La₅RuAg₂ [Pbam, orthorhombic]; DFT (r2SCAN); R at λ = 450 nm: 48 %; R at λ = 550 nm: 57 %; R at λ = 633 nm: 58 %; R at λ = 650 nm: 58 %
Fe₃Pd₄ [C2/m, monoclinic]; DFT (r2SCAN); magnetisation μ0M: 1.26 T; Fermi-level spin polarization: -55 %